Computed values

Cd on Ti's site in tetragonal SrTiO3 (space group I4/mcm) (charge -2, atom: Ti with 6 O at 1.80 to 2.01 Å, 3.9 Å from the defect) was studied in PBEsol ΔSCF on r2SCAN geometries (remark: such values missed their lab check, which had only other elements), where its core-level Ti 2p binding-energy shift (relative to the perfect crystal) equals -0.20 eV. The step along [-12-10] on the (10-10) surface of Co (space group P63/mmc) (unreconstructed, terrace ending in a close pair of planes, one layer high, from the vicinal (20-21) surface with terraces 7.9 Å wide, second lowest-energy edge termination in PBEsol, whose least coordinated atom is Co with 6 neighbours, for the Co atom with 11 neighbours within 2.92 Å) was studied in DFT (PBEsol), where its outward displacement from the bulk site (normal to the vicinal surface) equals -0.05 Å, its mean change in its bond lengths from the bulk equals -1.2 %, its centre of its occupied d states (relative to the Fermi level) equals -2.29 eV and its atomic magnetic moment equals 1.58 μB. the reaction CHC(C)CC* → CCCC* + CH* on Al/Ru-terminated RuAl(110) was studied in RPBE//rev-vdW-DF2 (remark: not checked against measurements), where its reaction energy (each species adsorbed separately) equals -0.81 eV. Within DFT (r2SCAN), an O atom (bonded to 3 In; 3.11 Å from the defect) at an O vacancy holding one H (charge +1; as H on metal; the missing O was bonded to 2 In and 1 Ga; nearest metals Ga at 1.9 Å, In at 2.1 Å, In at 2.2 Å, In at 3.4 Å and In at 3.6 Å) in amorphous oxide of In and Ga in the atomic ratio 2:1 (remark: not checked against measurements; a learned potential made the glass; without the cell's charged background, about 0.2 eV higher per unit of positive charge; with the core hole its sign may differ) is found to have an initial-state O 1s binding-energy shift (relative to its element's mean in the defect-free film) of -0.19 eV and an initial-state O 1s binding-energy shift (relative to the same atom without the defect) of 0.21 eV. Within DFT (r2SCAN), Pb-doped InAs (F-43m, 5.6×10²⁰ cm⁻³, 3.12% of In sites substituted) (periodic array of neutral dopants, at the undoped r2SCAN+rVV10 lattice, no spin-orbit coupling) (remark: not checked against measurements; the doped cell's gap is inverted; its carriers are neither clearly free nor bound) is found to have a shift of the valence band edge on doping (aligned at the host's cores) of -0.016 eV, a spectral weight kept by the valence band edge of 100 %, a share of the valence band edge on Pb of 0.6 %, a spin splitting of the valence band edge (minority minus majority) of 0.002 eV, a shift of the conduction band edge on doping (aligned at the host's cores) of -0.148 eV and a spectral weight kept by the conduction band edge of 88 %. Within HSE06 on r2SCAN+rVV10 geometries, MoSe2 (2H polytype, P63/mmc) containing 6.7×10²⁰ Si atoms per cm³ on 2.08% of its Se lattice sites (bulk layered crystal, periodic array of neutral dopants, at the undoped r2SCAN+rVV10 lattice, no spin-orbit coupling) (remark: not checked against measurements) is found to have a theoretical band gap of the undoped host of 1.388 eV. An ordered monolayer of C6H6O (R-OH → RO* + ½ H2, R = phenyl) on unmodified tungsten (110) (4.04 molecules per nm², 2 per cell) was studied in rev-vdW-DF2 (remark: this kind of calculation missed its lab check; a ring has leant over, and binds through its carbons), where its monolayer thickness (from the uncoated surface's top atom to the molecules', not counting H) equals 4.1 Å. a Se vacancy–F complex near the amorphous Al2O3/monolayer WSe2 interface (1.6 Å into the monolayer WSe2 from interface 1) was studied in HISS (remark: one site in one model; shallow levels aren't counted; includes a wider rearrangement of the stack), where its stable charge with the Fermi level at the VBM of monolayer WSe2 equals 1 e and its stable charge with the Fermi level at the CBM of monolayer WSe2 equals -2 e. InP(110) slab, initially bare, with H surface coverage of 10.9 atoms per square nanometre (1.47 nm² cell) was studied in r2SCAN+rVV10 (remark: a rebuilt layer, which a real surface needn't reach; from a provisional projection), where its mean ICOHP of the intact back bonds to In before the modification (surface P bonded to 1 H of the added atoms) equals -4.71 eV and its mean ICOHP of the intact back bonds to In after the modification (surface P bonded to 1 H of the added atoms) equals -4.34 eV. Within r2SCAN+rVV10, the band of the C-C stretch of CH3 bonded to C (mixed with the N-C stretch of CH2 bonded to C and N; the lower in wavenumber of 2 such; 2 modes per cell) at the reacting site after the step O-H* + O-Hf(NEtMe)3* → (O)2Hf(NEtMe)2* + HNEtMe (earlier: Hf(NEtMe)4 binds at O-H and loses NEtMe as HNEtMe) on amorphous SiO2 with 4.1 OH/nm² (1.5 nm² cell) (remark: such values missed their lab check in r2SCAN+rVV10; one small patch, and a learned potential made the glass; the product may have lower forms) is found to have a harmonic wavenumber of the band's lowest mode of 899 cm-1, a harmonic wavenumber of the band's highest mode of 905 cm-1, a harmonic wavenumber (as seen by a field normal to the surface) of 904 cm-1 and a harmonic wavenumber (as seen by a field parallel to the surface) of 899 cm-1. Within rev-vdW-DF2, chd adsorbed on Si/Ti-terminated Ti5Si3(0001) (chd: 1,3-cyclohexadiene) (remark: this method missed its lab check on binding energies; the program warned about an electronic state) is found to have a harmonic free energy of adsorption at 10 Pa (200 °C) of -1.15 eV, a harmonic free energy of adsorption at 10 Pa (300 °C) of -0.85 eV and a harmonic free energy of adsorption at 10 Pa (400 °C) of -0.56 eV. An O atom (bonded to 5 Zn; 3.92 Å from the defect) at interstitial H (charge -1; as H on metal; nearest metals Zn at 1.8 Å, Zn at 1.8 Å, Zn at 2.6 Å, Zn at 2.8 Å and Zn at 2.8 Å) in amorphous oxide of Ga and Zn in the atomic ratio 1:5 was studied in HSE06 on r2SCAN geometries (remark: such values missed their lab check; a learned potential made the glass; usually not the lowest form at this charge), where its quadrupole coupling C_Q of ¹⁷O equals 2.80 MHz. Within r2SCAN molecular dynamics, one impact of a neutral 50 eV Ar atom on Si(100)-(2×1) with Br-saturated dimers (1 Br on each dimer Si) (incident at 55° from the normal, on a line that passes 1.80 Å from Br 2.1 Å above the top and 1.84 Å from Br 2.1 Å above the top, slab at 0 K, depths below the host's highest atom, negative above it) (remark: one trajectory, not a mean) is found to have a gain in potential energy (at 26 fs) of 3.14 eV, a gain in potential energy (at 30.4 fs) of 6.95 eV, a gain in potential energy (at 77.1 fs) of 4.72 eV, a gain in potential energy (at 104.2 fs) of 22.37 eV, a gain in potential energy (at 133.9 fs) of 16.30 eV and a gain in potential energy (at 224.8 fs) of 25.49 eV. Within DFT (r2SCAN), an ordered substitutional alloy with Sc occupying 1/16 of the Mo sites in molybdenum (space group Im-3m) (neutral Mo15Sc cell of symmetry Pm-3m, in tension along [100], other stresses relaxed) is found to have a strain energy (at 13.9% tensile strain) of 245.4 meV/atom, a strain energy (at 15% tensile strain) of 274.7 meV/atom, a strain energy (at 16.2% tensile strain) of 307.0 meV/atom and a strain energy (at 17.5% tensile strain) of 338.4 meV/atom. the reaction ZnF* → Zn* + F* on Pt(111) was studied in optB88-vdW//rev-vdW-DF2 (remark: the same calculation in rev-vdW-DF2 missed its lab check), where its activation barrier from the adsorbed reactant equals 1.24 eV. An O atom (bonded to C and Si) of intact adsorbed Si(OEt)4 on clean, distorted cubic TaN(100) surface (coverage 0.65 per nm²) was studied in r2SCAN ΔSCF on r2SCAN+rVV10 geometries (remark: its lab check passed, but had no case like this; the thin slab distorts; the surface is metastable, as it has a lower form; the slab is probably too thin, so it may be 0.4 eV off; the hole is probably overscreened in this small cell), where its core-level O 1s binding energy (from the Fermi level, calibrated to one measured line) equals 533.51 eV. A Ga atom (bonded to 5 O; to 4 O without the defect; 2.41 Å from the defect) at interstitial H (charge +1; as a hydroxyl; nearest metals Ga at 2.4 Å, Ga at 2.6 Å, Ga at 2.7 Å, In at 2.8 Å and In at 2.9 Å) in amorphous oxide of In and Ga in the atomic ratio 1:5 was studied in LAK on r2SCAN geometries (remark: such values missed their lab check; a learned potential made the glass; the sign means little, as η is near 1), where its quadrupole coupling C_Q of ⁷¹Ga equals -17.6 MHz. Si on Ga's site with added H near the interface of SiO2 on the polar faces of GaN (3.3 Å into the GaN from interface 1, the Ga face, (0001), of GaN against SiO2) was studied in DFT (r2SCAN) (remark: one site in one model; its depth differs with its charge; not checked against measurements), where its binding energy (positive if bound) relative to a free H atom (charge +1 before and after) equals 1.13 eV. Within harmonic transition-state theory on r2SCAN+rVV10//rev-vdW-DF2, the reaction N2* → 2 N* on Sc/Si-terminated ScSi(010) (axes c < a < b) (remark: the same calculation in rev-vdW-DF2 missed its lab check on barriers; a lower minimum than the products' lies just after the saddle; an earlier saddle may be higher; no saddle was found on the path) is found to have a log10 of the backward rate constant in s⁻¹ (300 °C, per site at unit coverages) of 2.1. Within r2SCAN on HSE06 geometries, the Si_Al-Zr_Al associate in 2H-aluminum nitride (charge 0, spin 1, about C1 symmetry, nucleus: N with 1 Si at 1.71 Å, 2 Al at 1.86 to 1.92 Å and 1 Zr at 2.18 Å, 2.18 Å from the atom with the most spin) is found to have a net spin on the atom (in its Voronoi cell) of 0.098 electrons. An O atom (neighbours Ga at 1.84 Å (which has 4 O), Zn at 1.92 Å (4 O), Zn at 1.92 Å (4 O)) in amorphous oxide of Ga and Zn in the atomic ratio 1:2 (defect-free, quenched sample 6, 1 eV broadening, energy scale calibrated to ZnO's measured peak) was studied in LAK with a full core hole on r2SCAN geometries (remark: such values missed their lab check; a learned potential made the glass), where its onset of the O K-edge absorption (where the cross-section reaches 0.25 Mb) equals 532.03 eV, its centroid of the O K-edge absorption (over 528 to 548 eV) equals 538.57 eV, its peak energy of the O K-edge absorption (1st of 2 peaks) equals 534.3 eV and its peak energy of the O K-edge absorption (2nd of 2 peaks) equals 538.5 eV. Within DFT (r2SCAN), the Ga_i defect in zincblende gallium phosphide (net spin 1 μB at charge 0 and 0 μB at charge -1) (remark: one charge is never the lowest (negative U); such barriers missed their lab check, and real ones can be far lower) is found to have a Marcus capture barrier (electron capture at charge 0) of 0.07 eV. vacancy-compensated Nd-doped Pca2₁ HfO2, Nd on 6.25% of cation sites and vacancies on 1.56% of O sites ((001) film at 0% biaxial strain, one quasi-random Hf30Nd2O63 cell, uniform polarization reversal with the polar and spacer layers swapping roles) was studied in DFT (LDA) (remark: the same calculation in r2SCAN+rVV10 missed its lab check; real films switch at far lower fields), where its intrinsic coercive field from the path's steepest slope (forward) equals 18.1 MV/cm and its intrinsic coercive field from the path's steepest slope (backward) equals 9.8 MV/cm. The V_Zn-V_Zn associate in cubic zinc telluride (in its lowest form at each charge) was studied in hybrid DFT (HSE06) (remark: the pair may not be bound; not checked against measurements), where its transition level above valence band (-3/-4) equals 1.74 eV. The reaction O-H* + TiI4 → O-TiI3* + HI (first ligand exchange) on hydroxylated anatase TiO2(001), with 4.7 terminal OH per nm² (1.28 nm² cell) was studied in transition-state theory on HSE06-D3(BJ)//r2SCAN+rVV10 (remark: r2SCAN+rVV10 missed its lab check on barriers; a lower path may exist; the products lie above the transition state; the saddle may be that of another motion), where its log10 of the rate constant of crossing the barrier in s⁻¹ (from an intermediate, 100 °C) equals -2.2, its log10 of the rate constant of crossing the barrier in s⁻¹ (from an intermediate, 200 °C) equals 1.1, its log10 of the rate constant of crossing the barrier in s⁻¹ (from an intermediate, 300 °C) equals 3.3 and its log10 of the rate constant of crossing the barrier in s⁻¹ (from an intermediate, 400 °C) equals 4.8. the reaction HI* → H* + I* on Ru/Si-terminated CsCl-type RuSi(110) precovered with 5.1 I per nm² (0.97 nm² cell) was studied in harmonic transition-state theory on r2SCAN+rVV10//rev-vdW-DF2 (remark: the same calculation in rev-vdW-DF2 missed its lab check on clean surfaces' barriers; any barrier to entering the layer is left out), where its log10 of the reaction probability per collision from the gas (300 °C, if the layer doesn't block it) equals -0.3. An O atom (neighbours In at 2.03 Å (which has 5 O), In at 2.07 Å (5 O), In at 2.13 Å (5 O); 3.86 Å from the defect) at an O vacancy with one H 2.3 Å away (charge -1; as H on metal; the missing O was bonded to 1 In and 2 Zn; the metals nearest to the vacant site are Zn at 1.5 Å, Zn at 1.6 Å, In at 1.8 Å, In at 3.0 Å and In at 3.7 Å) in amorphous oxide of In and Zn in the atomic ratio 5:1 was studied in LAK ΔSCF on r2SCAN geometries (remark: not checked against measurements; a learned potential made the glass; it may ionize in a larger cell; metals trap two of the electrons, and in HSE06 such forms are almost never as stable as charge +1; without the cell's charged background, about 0.2 eV higher per unit of positive charge), where its core-level O 1s binding-energy shift (relative to its element's mean in the defect-free film) equals -0.05 eV. The etch step Cl2(g) → Cl (on 1 O and 1 Zn) + Cl (on 2 Zn), with the surface's Zn-O formed, and Zn-O parted (Cl2 breaking its Cl-Cl bond) on bare (10-10)-oriented wurtzite ZnO surface (1.34 nm² cell) was studied in HSE06-D3(BJ)//r2SCAN+rVV10, where its theoretical gap of the thin slab with its surface states (before the step) equals 2.51 eV, its highest occupied level of the slab (before the step, relative to vacuum) equals -6.72 eV, its lowest unoccupied level of the slab (before the step, relative to vacuum) equals -4.21 eV, its theoretical gap of the thin slab with its surface states (at the transition state) equals 2.52 eV and its theoretical gap of the thin slab with its surface states (with the products adsorbed) equals 2.53 eV. Within rev-vdW-DF2, HCOOH adsorbed on the Ir(111) surface with 3.1 preadsorbed acetylacetonate ligands per nm² (1.61 nm² cell, acac: acetylacetonate) (remark: the layer rearranges into a lower form than its reference; the layer has a lower arrangement that the search missed; the search may have missed a lower arrangement of the layer) is found to have a net Bader charge on the adsorbate of -0.06 e, a work function change on adsorption of 0.17 eV and a highest harmonic wavenumber of the adsorbate of 2904 cm-1. Within DFT (r2SCAN), an In vacancy close to the interface between Al2O3 and the cation-terminated (001) surface of In0.5Ga0.5As (3.3 Å into the In0.5Ga0.5As from interface 2, the lower cation-terminated (001) face of In0.5Ga0.5As against Al2O3, at a site bonded to 4 As, Fermi level at the VBM of In0.5Ga0.5As, against tetragonal In) (remark: one site in one model; the defect moves or rebonds away from this site; not converged with the cell's size; not checked against measurements) is found to have a formation energy (charge +3) of 2.38 eV. An O atom (bonded to 3 Ga; 2.69 Å from the defect) (the lower in coupling of 2 such) at an O vacancy holding one H (charge +1; as H on metal; the missing O was bonded to 3 Ga; nearest metals Ga at 2.0 Å, Ga at 2.0 Å, Ga at 2.2 Å, Ga at 3.1 Å and Ga at 3.3 Å) in amorphous Ga2O3 was studied in LAK on r2SCAN geometries (remark: such values missed their lab check; a learned potential made the glass), where its quadrupole coupling C_Q of ¹⁷O equals 5.80 MHz. Within G0W0@ωB97X-D3(BJ)//ωB97X-D3(BJ), gaseous Co(C2Me2)(CO)(NO) (name: (2-butyne)(carbonyl)(nitrosyl)cobalt) (remark: not checked against measurements; spin-contaminated) is found to have a binding energy of occupied level 1 (counted from the highest, with levels of like energy grouped) of 7.9 eV, a binding energy of occupied level 2 (counted from the highest, with levels of like energy grouped) of 8.0 eV, a binding energy of occupied level 3 (counted from the highest, with levels of like energy grouped) of 8.2 eV, a binding energy of occupied level 4 (counted from the highest, with levels of like energy grouped) of 8.6 eV, a binding energy of occupied level 5 (counted from the highest, with levels of like energy grouped) of 8.7 eV and a binding energy of occupied level 6 (counted from the highest, with levels of like energy grouped) of 8.9 eV.